Calculated properties

TiN(111), with a full layer of O in the places of the next N, and H on one O in three versus methylated amorphous SiO2 (a model of SiOCH), with 2.8 Si-CH3 and 1.4 OH per nm², initial uptake of bis(ethylcyclopentadienyl)ruthenium after the inhibitor bis(dimethylamino)dimethylsilane (100 Pa; a full layer wherever it stays), precursor at 10 Pa by transition-state theory on optB88-vdW//r2SCAN+rVV10 (no better than guessing on published processes) (remark: r2SCAN+rVV10 missed its lab check on sticking probabilities; first steps on ideal surfaces, not a film's selectivity; one patch of a glass that a learned potential made; the limits are for a further step that takes 1 s or no time; the slab may have a lower form; this approach missed its lab check on selectivity; uptake on SiOCH may be too high; uptake on oxidised TiN is rough) -> log₁₀ of uptake rate on oxidized TiN over SiOCH (lower limit, 150 °C) 11.2, upper end of the estimated range of log10 of the oxidized TiN to SiOCH uptake rate ratio at 150 °C 23.4